Crystal  Symmetry  Case  Theory  Result  lab value
B2 AuLu  -  -  DFT (LDA)  ρ 15.18 g/cm3; electronic DOS g(E_F) 0.46 per eV per atom  -
KTi₂N₃ (potassium titanium nitride)  P3̄m1  -  DFT-PBEsol  high-frequency dielectric constant 10.91; minimum optical phonon frequency at q = 0 111 cm^-1; frequency of the highest optical mode at the Γ point (LO–TO splitting included) 669 cm^-1; mean wavenumber of the polar vibrational modes 204 cm^-1  -
Pt3Cd  Pm-3m  -  DFT (r2SCAN)  ρ 18.05 g/cm3; energy above the convex hull of competing phases -8 meV/atom; energy of cohesion 4.77 eV per atom; electronic DOS g(E_F) 0.99 per eV per atom  -
Pb₂BO₃F  Cm  -  DFT (r2SCAN)  high-frequency dielectric constant 3.66; minimum optical phonon frequency at q = 0 53 cm^-1; frequency of the highest optical mode at the Γ point (LO–TO splitting included) 1342 cm^-1; mean wavenumber of the polar vibrational modes 64 cm^-1  -
C15 lanthanum dialuminide  -  -  isotropic Eliashberg theory in r²SCAN  T_c (isotropic Migdal–Eliashberg) 3.1 K  superconducting temperature = 3.23 K
SrHfP2  R-3m  -  HSE06+D3  net magnetic moment μ 0.00 μB/atom  -
TiTa₃S₈ (titanium tantalum sulfide)  P3̄m1  -  DFT (r2SCAN)  solar absorptivity of a planar surface 60 %; visible light transmittance of a film 200 nm thick 0.0 %  -
CuPt-ordered InGaAs2  R3m  -  DFT (r2SCAN)  net magnetic moment μ 0.00 μB/atom  -
Pd5InAs  P4/mmm  -  DFT (r2SCAN)  300 K resistivity of 8-nm-wide square nanowires calculated with the r²SCAN functional 39.8 μΩ·cm  -
CaGe₃Te₄  R3m  -  r²SCAN+rVV10  largest principal effective mass of holes 0.77 m_e; VB1–VB2 splitting at the VBM 0.80 eV; smallest vertical gap to the next band up among states near the conduction band edge 0.00 eV; smallest separation ΔE_min to the next band for near-edge hole states 0.09 eV; average effective mass of the heavier carrier 0.51 m_e  -
Ti₃Mo₃Sn₂B (titanium molybdenum tin boride)  P6̄2m  element: Sn  PBEsol, harmonic  minimum PBEsol ω_opt at Γ (< 0 if imaginary) 109 cm^-1; PBEsol wavenumber of the highest mode at q = 0 with no LO-TO correction 585 cm^-1; lowest cell-doubling zone-boundary phonon frequency from PBEsol (imaginary frequencies given as negative) 68 cm^-1; PBEsol minimum phonon frequency ω_min (negative if imaginary, otherwise set to 0) 0 cm^-1; ω_max (PBEsol phonons) 603 cm^-1; ⟨ω_ph⟩ from PBEsol 232 cm^-1  -
PdAg₂ intermetallic  I4/mmm  -  DFT-PBEsol  formation energy from the elements -0.05 eV per atom  -
Mo₂NiAl₂B₂ (molybdenum nickel aluminum boride)  Cmmm  -  DFT (r2SCAN)  mean atomic volume 11.4 Å³/atom  -
KNaSn₂O₃ (potassium sodium tin oxide)  P1  -  PBEsol, at 0 K, by one route  spontaneous polarisation 2.3 μC/cm2  -
HfTi₂Os₃ intermetallic  P4/mmm  -  DFT-PBEsol  ρ(300 K) with SOC for 8 nm × 8 nm wire 26.7 μΩ·cm  -
AuCu3-type Sn₃Th  Pm3̄m  -  DFT (r2SCAN)  bulk resistivity at room temperature 17.8 μΩ·cm  -
NbTaO₂I₄  Cm  -  derived from perturbation theory for the dielectric response (r²SCAN)  greatest of the three principal refractive indices 2.91; largest principal value of Z*(Nb) 10.02 e  -
CaBeB (calcium beryllium boride)  P6̄m2  -  r²SCAN+rVV10  formation energy from the elements 0.19 eV per atom  -
MgBe₁₃ intermetallic  Fm3̄c  -  DFT (r2SCAN)  formation energy from the elements 0.00 eV per atom  -
Sr₂ZnP₂ (strontium zinc phosphide)  Pmmn  -  DFT (r2SCAN)  formation energy from the elements -1.12 eV per atom  -
Cs₂ZnTe₂ (cesium zinc telluride)  Ibam  -  r²SCAN+rVV10  pressure coefficient of the mean refractive index 31.23 10⁻³ per GPa; maximum acousto-optic figure of merit M_2 for longitudinal waves 39.29 10⁻¹⁵ s³/kg; largest Brillouin scattering figure of merit n⁷p²/ρv 454 10⁻⁹ m² s/kg  -
SmOI  R-3m  temperature: 300  r²SCAN+rVV10  highest directional κ_L at 300 K (r2SCAN+vdW) 12.3 W/(m K); κ_L (avg., isotopically pure, 300 K, r2SCAN-BTE) 8.79 W/(m K); r2SCAN BTE 4ph share of heat-carrying phonon scattering at T = 300 K 6 %; Λ at κ_cum/κ_L = 0.5 (r2SCAN phonon BTE, 300 K) 50.3 nm  -
KMoO2N  Cm  -  DFT (r2SCAN)  mean atomic volume 14.7 Å³/atom  -
AgScCl₄ (silver scandium chloride)  P2/c  -  r²SCAN+D4  theoretical bandgap energy 2.71 eV  -